Computed values

A (110) slab of MnFe (space group #221) (thickness t = 11.6 Å) was studied in DFT (LDA) (remark: doubtful), where its magnetization M equals 1.15 μB per atom.
Within DFT-PBEsol, the (100) surface of Mn2SiGe (space group P21) (4.6 Å film) is found to have a magnetization M of 1.13 μB per atom.
Within DFT-PBEsol, the (010) surface of CrMnAs2 (space group Pmc21) (12.2 Å film) is found to have a magnetization M of 0.93 μB per atom.
Within DFT-PBE, EuSnN2 (space group P3m1) is found to have a magnetization M of 1.65 μB per atom.
Within DFT-PBE, a (100) slab of MnPBr (space group #29) (thickness t = 8.8 Å) (remark: not the ground state) is found to have a magnetization M of 1.00 μB per atom.
A (100) slab of TiVO<sub>4</sub> (space group #31) (thickness t = 5.6 Å) was studied in DFT-PBEsol, where its magnetization M equals 0.17 μB per atom.
Within DFT-PBE, a (110) slab of L10 MnGa (space group #123) (thickness t = 9.4 Å) is found to have a magnetization M of 1.33 μB per atom.
A (101) slab of SrCo<sub>2</sub>P<sub>2</sub> (space group #139) (thickness t = 7.1 Å) was studied in DFT-r2SCAN, where its magnetization M equals 0.00 μB per atom.